formula  space group  case  theory  DOS within ~0.4 eV of E_F [states/eV per atom]
As1 In4 N1 P2  Pmm2  S_P defect, 1 in 8  DFT (r2SCAN)  0.102